First-principles data

amorphous HfO₂ with 6.7×10¹⁴ OH/cm², (cyclopentadienyl)trimethoxohafnium adsorbed on a full inhibitor layer of butanethiol (bound by BuSH + OH* → C4H9S* + H2O; 3.3 per nm²), less one molecule per cell,, 1.19 nm² surface unit cell, gas-phase pressure of 10 Pa by transition-state theory on rev-vdW-DF2//r2SCAN+rVV10 (remark: not checked against measurements; one patch of a glass that a learned potential made; with estimated vibrations) => log10 of the equilibrium fractional coverage by the intact molecule, ignoring reactions (250 °C) -5.8